| crystal | symmetry | system | method | remark | result |
|---|---|---|---|---|---|
| monoclinic Zn2ZrF8 | C2/m | (001) slab, 12.8 Å thick film | PBEsol | - | γ_surf 0.09 J m-2 |
| A15 V3Sn | Pm-3n | Sb substituting for Sn, 1 in 8 | r2SCAN | - | substitution energy E_sub -0.73 eV |
| monoclinic AsP | P21/m | - | PBEsol+D3(BJ) | - | electronic density of states near the Fermi level (within about 0.4 eV) 0.182 states/eV per atom |
| orthorhombic CaAl2S2Se2 | Cccm | neutral missing selenium atom (v_{Se}), 56-atom cell, μi = μi(pure element) | HSE06 | - | ΔEf 3.56 eV |
| Zr4CuAs | P4/mcc | (101) surface, 8.3 Å film | r2SCAN | - | γ_surf 1.72 J m-2 |
| chalcopyrite silver aluminium sulfide | I-42d | palladium at the aluminum position (Pd_{Al}), 1/8 substitution | r2SCAN | - | lattice constant a 5.716 angstrom; lattice parameter c 10.45 angstrom; average nearest-neighbor distance at the 4-coordinate dopant site 2.366 angstrom; ΔV/V (per-atom volumes) 0.515 % |
| rhombohedral MgMnIn4S8 | R3m | - | SCAN+rVV10 | doubtful: it includes the strain energy of another functional's geometry | formation energy from the elements -0.96 eV per atom |
| rhombohedral LaRhSn2 | R-3m | palladium at the rhodium position (Pd_{Rh}), 1/8 substitution | SevenNet-l3i5 (machine-learned potential) | - | substitution energy E_sub -0.04 eV |